Computed values

SnBeSe2 (P63mc) by r2SCAN+rVV10 (remark: without LO-TO splitting) => highest Γ-point phonon frequency 485 cm-1
monoclinic SiSSe (P21/c) by HSE06+D3(BJ) => formation energy per atom -0.67 eV atom⁻¹
monoclinic KAgAsCl6 (C2) by r2SCAN meta-GGA => average As-site bond length (6 nearest neighbors) 2.543 Å
orthorhombic MgCdZn2Se4 (Pmm2) by PET-OMat-S (machine-learned potential) => Hill shear modulus 20.45 GPa, E_Hill 53.90 GPa, Voigt-Reuss-Hill Poisson ratio ν_VRH 0.318, longitudinal sound velocity vl (polycrystalline) 4.051 km/s, isotropic aggregate VS 2.092 km/s, Debye characteristic temperature from elastic data 235.7 K
In3WTe2 (I4/mmm) by MACE-MPA-0 (machine-learned potential) (remark: doubtful: the cell is unstable against strain in DFT) => bulk modulus K 41 GPa
trigonal TiMoSi2C4 (P3m1) by r2SCAN+SOC => atomic volume 11.7 Å³/atom
hexagonal BaPdSb (P-6m2) by AM05 => atomic volume 29.3 Å³/atom
BaTiN2 (I-42d) by SevenNet-0+D3(BJ) (machine-learned potential) => C44 35.00 GPa, Voigt-Reuss-Hill Poisson ratio ν_VRH 0.367, longitudinal sound velocity vl (polycrystalline) 4.960 km/s, isotropic aggregate VS 2.273 km/s, Debye characteristic temperature from elastic data 296.5 K